Simulation summary

Task: estimate the HSE06 on r2SCAN geometries result for an O atom (bonded to 1 In, 1 Ga and 2 Zn at 1.83 to 2.12 Å) in a-InGaZnO4 obtained at a quenching rate of 3 K ps⁻¹ (defect-free, quenched sample 1) (remark: such values missed their lab check; a learned potential made the glass).
Answer: ¹⁷O quadrupolar coupling constant C_Q -3.05 MHz

Q: What does DFT (r2SCAN) give for an O atom (bonded to 3 In and 1 Zn; to 3 In without the defect; 3.48 Å from the defect) at interstitial H (charge -1; as a hydroxyl; nearest metals Zn at 2.5 Å, Zn at 2.6 Å, Ga at 2.7 Å, In at 2.8 Å and Ga at 3.0 Å) in amorphous In-Ga-Zn oxide (In:Ga:Zn = 2:1:1) (remark: such values missed their lab check; a learned potential made the glass; the structure isn't a minimum in HSE06; metals trap two of the electrons, and in HSE06 such forms are almost never as stable as charge +1; includes a lasting rearrangement of the glass; the sign means little, as η is near 1)?
A: The ¹⁷O quadrupolar coupling constant C_Q is 3.29 MHz and the electric field gradient asymmetry parameter is 1.

Task: estimate the DFT (r2SCAN) result for an O atom (bonded to 1 Ga and 2 Zn; 3.30 Å from the defect) at interstitial H (charge -1; as H on metal; nearest metals Zn at 1.7 Å, Zn at 1.7 Å, Zn at 2.4 Å, Zn at 3.1 Å and In at 3.1 Å) in amorphous oxide with a metal composition of In:Ga:Zn = 1:3:2 (remark: such values missed their lab check; a learned potential made the glass; usually not the lowest form at this charge).
Answer: ¹⁷O quadrupolar coupling constant C_Q 5.30 MHz and electric field gradient asymmetry parameter 0.48

Q: What does r2SCAN with semicore states give for an O atom (bonded to 2 In and 2 Ga at 1.86 to 2.32 Å) in amorphous oxide with a metal composition of In:Ga:Zn = 1:2:1 (defect-free, quenched sample 3) (remark: such values missed their lab check; a learned potential made the glass)?
A: The ¹⁷O quadrupolar coupling constant C_Q is 2.27 MHz.